According to DFT-PBEsol, ScInAl2N4 (P-42m) (remark: doubtful) has a hole effective mass (harmonic mean over directions) of 1.676 m₀.

According to DFT (LDA), CuAu-ordered GaAlAs2 (P-4m2) (-0.5% biaxial strain in the (001) plane) has a hole effective mass (harmonic mean over directions) of 0.157 m₀, a strain energy of 0.409 meV atom⁻¹ and a mean in-plane normal stress in the tension-positive convention of -0.594 GPa.

At the DFT-PBE level, monoclinic AlB₅P₆ (No. 8) (-1.6% uniaxial strain along [100]) shows a hole effective mass (harmonic mean over directions) of 0.302 m₀, a strain energy of 3.068 meV atom⁻¹ and a σ (uniaxial, tension positive) of -4.621 GPa.

At the DFT-PBEsol level, InGa2AlAs4 (Pm) (+0.8% uniaxial strain along [010]) shows a hole effective mass (harmonic mean over directions) of 0.083 m₀, a strain energy of 0.435 meV atom⁻¹ and a σ (uniaxial, tension positive) of 0.772 GPa.

According to DFT-PBEsol, cubic Mg₂C (No. 225) (-2.4% uniaxial strain along [001]) has a hole effective mass (harmonic mean over directions) of 0.375 m₀, a strain energy of 7.139 meV atom⁻¹ and a σ (uniaxial, tension positive) of -7.242 GPa.

According to PBE+rVV10L, monoclinic ordered Sn₀.₁Si₀.₄Ge₀.₅ (No. 8) (+2.4% uniaxial strain along [001]) (remark: doubtful: the gap is so narrow that the bands may be inverted) has a hole effective mass (harmonic mean over directions) of 0.100 m₀.

According to DFT-PBE, orthorhombic ordered Ga₀.₅Al₀.₅Sb (No. 46) (remark: doubtful: the gap is so narrow that the bands may be inverted) has a hole effective mass (harmonic mean over directions) of 0.053 m₀.

According to r2SCAN+D3(BJ), monoclinic ordered WS₀.₂₅Se₁.₅Te₀.₂₅ (No. 8) has a hole effective mass (harmonic mean over directions) of 0.884 m₀.

According to DFT-PBEsol, hexagonal ordered InGa₀.₅Al₀.₅S₃ (No. 187) has a hole effective mass (harmonic mean over directions) of 0.795 m₀, an isotropic shear modulus μ (Hill approximation) of 30.09 GPa, a Young's modulus E in the Hill approximation of 80.52 GPa, an elastic stiffness constant C11 of 117.0 GPa and an elastic stiffness constant C12 of 82.71 GPa.

At the DFT-r2SCAN level, SnGeO4 (I41md) (+3% biaxial strain in the (001) plane) shows a hole effective mass (harmonic mean over directions) of 1.503 m₀.

According to BLYP+D3, 8H-ZnS has a hole effective mass (harmonic mean over directions) of 0.407 m₀. When ZnS (phase not stated) is measured, the hole mass is 0.59 m_e.

According to DFT-PBEsol, Sr2GeMnO6 (P-3m1) (at 1.5 GPa) (remark: not the ground state; doubtful) has a hole effective mass (harmonic mean over directions) of 2.709 m₀.

At the r2SCAN+D3(BJ) level, PbSnI6 (R3) (-2.4% uniaxial strain along [11-20]) shows a hole effective mass (harmonic mean over directions) of 0.986 m₀, a strain energy of 1.226 meV atom⁻¹ and a σ (uniaxial, tension positive) of -0.378 GPa.

According to rev-vdW-DF2, rhombohedral PbZn₃O₄ (No. 160) has a hole effective mass (harmonic mean over directions) of 0.585 m₀.

At the GLLB-SC level, orthorhombic Al₅GaAs₆ (No. 25) shows a hole effective mass (harmonic mean over directions) of 0.250 m₀.

According to GLLB-SC, orthorhombic ZnCd₂F₆ (No. 71) (remark: doubtful) has a hole effective mass (harmonic mean over directions) of 2.291 m₀.

According to MS2, rhombohedral GeSi₅C₅Sn (No. 146) (+1% biaxial strain in the (0001) plane) has a hole effective mass (harmonic mean over directions) of 0.615 m₀, a strain energy of 3.460 meV atom⁻¹ and a mean in-plane normal stress in the tension-positive convention of 4.617 GPa.

At the DFT-PBE level, orthorhombic HfAl₂SrO₆ (No. 44) (-1.6% biaxial strain in the (001) plane) (remark: doubtful) shows a hole effective mass (harmonic mean over directions) of 1.181 m₀.

According to WC, trigonal ordered AlAs₀.₅Sb₀.₅ (No. 156) has a hole effective mass (harmonic mean over directions) of 0.217 m₀, an isotropic shear modulus μ (Hill approximation) of 32.03 GPa, a Young's modulus E in the Hill approximation of 81.62 GPa, an elastic stiffness constant C11 of 106.9 GPa and an elastic stiffness constant C12 of 40.83 GPa.

At the GFN1-xTB (tight binding) level, hexagonal ordered W₀.₅Mo₀.₅Se₂ (No. 187) (-1.2% biaxial strain in the (0001) plane) shows a hole effective mass (harmonic mean over directions) of 0.750 m₀, a strain energy of 3.131 meV atom⁻¹ and a mean in-plane normal stress in the tension-positive convention of -2.187 GPa.

At the DFT (LDA) level, tetragonal ordered In₀.₂₅Ga₀.₂₅Al₀.₅N (No. 111) (+4.5% biaxial strain in the (100) plane) shows a hole effective mass (harmonic mean over directions) of 0.454 m₀, a strain energy of 30.71 meV atom⁻¹ and a mean in-plane normal stress in the tension-positive convention of 9.059 GPa.

According to DFT-r2SCAN, SiO2 (Cc) (-4.5% uniaxial strain along [100]) (remark: doubtful) has a hole effective mass (harmonic mean over directions) of 2.080 m₀.

According to revTPSS, Ru4GeSi3 (R3) (remark: doubtful: the gap is so narrow that the bands may be inverted) has a hole effective mass (harmonic mean over directions) of 1.514 m₀.

According to PW91, GaAl3N4 (P3m1) (+1.5% biaxial strain in the (0001) plane) has a hole effective mass (harmonic mean over directions) of 0.604 m₀, a strain energy of 6.313 meV atom⁻¹ and a mean in-plane normal stress in the tension-positive convention of 5.987 GPa.